| formula | case | method | remark | ¹⁷O NMR quadrupolar coupling parameter C_Q [MHz] | asymmetry parameter η of the electric field gradient tensor |
|---|---|---|---|---|---|
| underdense amorphous InGaZnO4 of density 4.75 g/cm³ | O atom (bonded to 1 In, 2 Ga and 1 Zn; 3.86 Å from the defect) at interstitial H (charge -1; as a hydroxyl; nearest metals Ga at 2.4 Å, In at 2.5 Å, In at 2.6 Å, In at 2.8 Å and Ga at 3.0 Å) | r²SCAN | such values missed their lab check; a learned potential made the glass; it may ionize in a larger cell; metals trap two of the electrons, and in HSE06 such forms are almost never as stable as charge +1; the sign means little, as η is near 1 | -3.42 | 0.93 |